Calculated properties

Crystal & Functional & Shortest adsorbate-to-substrate C–Mo bond distance [Å] & Shortest adsorbate-to-substrate H–Mo bond distance [Å] & Longest C–C bond in the adsorbed species [Å] & d_max(C-H) within the adsorbate [Å] \\
\hline
CH3CH2C adsorbed on Mo(321) & rev-vdW-DF2 & 2.18 & 2.05 & 1.53 & 1.17 \\